First-principles data

crystal & space group & functional & formation energy [eV/atom] \\
\hline
ScHfN & P6̄m2, No. 187 & r2SCAN-L & -1.32 \\